HSE06 ΔSCF on r2SCAN geometries run on a-InGaZnO4 (cooling rate 270 K/ps), Zn atom (neighbours O at 1.86, 1.87, 1.94 and 2.34 Å; nearest metal In at 3.03 Å), defect-free, quenched sample 8 (remark: not checked against measurements; a learned potential made the glass) finished: core-level Zn 2p binding-energy shift (relative to its element's mean in the defect-free film) = -0.10 eV